Compound; Case; Theory; Remark; Result
InAlP2:Si (P-4m2, [Si] = 6.8×10²⁰ cm⁻³, 6.25% of Al sites); ordered alloy, periodic array of neutral dopants, at the undoped r2SCAN lattice, no spin-orbit coupling; HSE06 on r²SCAN geometries; not checked against measurements; "number of free electrons per dopant 1; theoretical band gap of the undoped host 2.267 eV"
amorphous oxide of Ga and Zn in the atomic ratio 1:1; O atom (bonded to 4 Zn at 1.91 to 2.05 Å), defect-free, quenched sample 7; r²SCAN with semicore states; "such values missed their lab check; a learned potential made the glass"; quadrupole coupling C_Q of ¹⁷O 2.21 MHz
polar orthorhombic HfO2 (space group 29) with cation-site In at 6.25% and compensating O vacancies on 1.56% of the O sublattice; (111) film at -2% biaxial strain, one quasi-random Hf30In2O63 cell; r²SCAN+rVV10; -; mean polar displacement of the anions from their fluorite sites 0.275 Å
an O vacancy holding one H in amorphous In-Y oxide (In:Y = 5:1); -; HSE06; "a learned potential made the glass; not checked against measurements"; "standard deviation over sites of the reaction energy per H of filling the vacancy from H2 gas (charge 0 when empty and +1 when filled, Fermi level at the conduction band minimum) 0.39 eV; standard deviation over sites of the reaction energy per H of filling the vacancy from H2 gas (charge +2 when empty and +1 when filled, Fermi level at the conduction band minimum) 0.25 eV"